{"compound": "CaMg₅ZnCu", "space_group": "#44", "method": "LDA", "formation energy per atom [eV atom⁻¹]": -0.05}
{"compound": "Fe₃CoPtNi", "space_group": "#99", "method": "GGA-PBEsol", "formation energy per atom [eV atom⁻¹]": -0.04}
{"compound": "BaPbHgO₂Br₂", "space_group": "#8", "method": "r²SCAN+rVV10", "formation energy per atom [eV atom⁻¹]": -1.74}
{"compound": "Pt5Ag", "space_group": "P4/mmm", "method": "r²SCAN", "formation energy per atom [eV atom⁻¹]": 0.00}